DFT results

At the HSE06 hybrid DFT level, AuCoS2 in P63/mmc shows a formation energy from the elements of -0.47 eV/atom.

According to PET-OMat-S (machine-learned potential), TiCrIr6 in P4/mmm has a formation energy from the elements of -0.46 eV/atom.